At the HSE06 on r²SCAN+rVV10 geometries level, a free-standing (-111) film of 3 cation layers cut from monoclinic (P21/c) HfO2 (in-plane lattice relaxed, with areas as cut, bare) (remark: this method missed its lab check; the k-mesh can miss a band edge) shows a bulk-referenced ionization potential (average of the two surfaces) of 7.97 eV.